Calculated properties

Within r2SCAN meta-GGA, amorphous Fe64B28W8 (remark: a learned potential made the glass) is found to have a c$_{v}$ (harmonic, 100 K) of 0.190 kJ/(kg K), a c$_{v}$ (harmonic, 150 K) of 0.274 kJ/(kg K), a c$_{v}$ (harmonic, 200 K) of 0.328 kJ/(kg K), a c$_{v}$ (harmonic, 250 K) of 0.364 kJ/(kg K), a c$_{v}$ (harmonic, 300 K) of 0.388 kJ/(kg K) and a c$_{v}$ (harmonic, 400 K) of 0.418 kJ/(kg K).

melt-quenched amorphous Zn$_{15.7}$Mg$_{11.8}$Sn$_{9.6}$In$_{6.5}$O$_{56.4}$ was studied in r2SCAN+rVV10 (remark: a learned potential made the glass), where its c$_{v}$ (harmonic, 100 K) equals 0.198 kJ/(kg K), its c$_{v}$ (harmonic, 150 K) equals 0.298 kJ/(kg K), its c$_{v}$ (harmonic, 200 K) equals 0.375 kJ/(kg K), its c$_{v}$ (harmonic, 250 K) equals 0.432 kJ/(kg K), its c$_{v}$ (harmonic, 300 K) equals 0.472 kJ/(kg K) and its c$_{v}$ (harmonic, 400 K) equals 0.522 kJ/(kg K).

melt-quenched amorphous Zr$_{26.8}$Hf$_{9.3}$Al$_{2.7}$O$_{30.6}$N$_{30.6}$ was studied in r2SCAN+rVV10 (remark: a learned potential made the glass), where its c$_{v}$ (harmonic, 100 K) equals 0.144 kJ/(kg K), its c$_{v}$ (harmonic, 150 K) equals 0.223 kJ/(kg K), its c$_{v}$ (harmonic, 200 K) equals 0.285 kJ/(kg K), its c$_{v}$ (harmonic, 250 K) equals 0.332 kJ/(kg K), its c$_{v}$ (harmonic, 300 K) equals 0.366 kJ/(kg K) and its c$_{v}$ (harmonic, 400 K) equals 0.410 kJ/(kg K).

melt-quenched amorphous Al$_{19.8}$Ti$_{16.8}$O$_{63.4}$ was studied in r2SCAN+rVV10 (remark: a learned potential made the glass), where its c$_{v}$ (harmonic, 100 K) equals 0.226 kJ/(kg K), its c$_{v}$ (harmonic, 150 K) equals 0.389 kJ/(kg K), its c$_{v}$ (harmonic, 200 K) equals 0.527 kJ/(kg K), its c$_{v}$ (harmonic, 250 K) equals 0.637 kJ/(kg K), its c$_{v}$ (harmonic, 300 K) equals 0.722 kJ/(kg K) and its c$_{v}$ (harmonic, 400 K) equals 0.836 kJ/(kg K).

melt-quenched amorphous GeSbTe (atomic ratio Ge:Sb:Te = 21:23:56) was studied in r2SCAN+rVV10 (remark: a learned potential made the glass), where its c$_{v}$ (harmonic, 500 K) equals 0.216 kJ/(kg K) and its c$_{v}$ (harmonic, 600 K) equals 0.216 kJ/(kg K).

melt-quenched amorphous Si$_{34.4}$Ba$_{6.1}$O$_{28.6}$N$_{30.9}$ was studied in r2SCAN+rVV10 (remark: a learned potential made the glass), where its c$_{v}$ (harmonic, 100 K) equals 0.193 kJ/(kg K), its c$_{v}$ (harmonic, 150 K) equals 0.304 kJ/(kg K), its c$_{v}$ (harmonic, 200 K) equals 0.402 kJ/(kg K), its c$_{v}$ (harmonic, 250 K) equals 0.486 kJ/(kg K), its c$_{v}$ (harmonic, 300 K) equals 0.557 kJ/(kg K) and its c$_{v}$ (harmonic, 400 K) equals 0.664 kJ/(kg K).

melt-quenched amorphous SiC$_{1.703}$ (mass density 2.143 g cm⁻³) was studied in r2SCAN+rVV10 (remark: a learned potential made the glass), where its c$_{v}$ (harmonic, 500 K) equals 1.06 kJ/(kg K) and its c$_{v}$ (harmonic, 600 K) equals 1.14 kJ/(kg K).

melt-quenched amorphous Zr$_{18.2}$Nb$_{8.3}$Al$_{6.6}$O$_{66.9}$ was studied in r2SCAN+rVV10 (remark: a learned potential made the glass), where its c$_{v}$ (harmonic, 500 K) equals 0.596 kJ/(kg K) and its c$_{v}$ (harmonic, 600 K) equals 0.619 kJ/(kg K).